Compound, Space group, Method, Remark, Result
TiFe4Au, F-43m, MACE-MPA-0 (machine-learned potential), -, "Poisson's ratio (Voigt–Reuss–Hill average) 0.289; speed of sound (longitudinal, polycrystalline) 5.038 km s⁻¹; S-wave velocity of the polycrystalline material 2.743 km s⁻¹; elastic Debye temperature θD 384.2 K"
Al4NP2As, Pm, r2SCAN+rVV10, doubtful: the gap is so narrow that the bands may be inverted, average electron effective mass 0.19 m_e